| Formula | Symmetry | Method | Magnetization M [Bohr magnetons per atom] |
|---|---|---|---|
| Cr2SeSI2 | Imm2 | r2SCAN+rVV10 | 1.00 |